Q: What does r²SCAN + spin-orbit coupling give for VFeCo4Ga2 in R-3m?
A: The local orbital moment on Fe for spin quantisation along the c axis is 0.049 μ_B and the Fe orbital moment for magnetization along the a axis is 0.046 μ_B.

Task: estimate the r²SCAN + spin-orbit coupling result for FeNiPtCu in I-4m2.
Answer: local orbital moment on Fe for spin quantisation along the c axis 0.069 μ_B, local orbital moment on Ni for spin quantisation along the c axis 0.011 μ_B, local orbital moment on Pt for spin quantisation along the c axis 0.079 μ_B, Fe orbital moment for magnetization along the a axis 0.065 μ_B, Ni orbital moment for magnetization along the a axis 0.025 μ_B and Pt orbital moment for magnetization along the a axis 0.077 μ_B

Q: What does r²SCAN + spin-orbit coupling give for FePd3Pt12 in P4/mmm?
A: The local orbital moment on Fe for spin quantisation along the c axis is 0.086 μ_B and the Fe orbital moment for magnetization along the a axis is 0.081 μ_B.

Q: What does r²SCAN + spin-orbit coupling give for Mn2PdPt9 in P4/mmm?
A: The local orbital moment on Mn for spin quantisation along the c axis is 0.031 μ_B and the Mn orbital moment for magnetization along the a axis is 0.034 μ_B.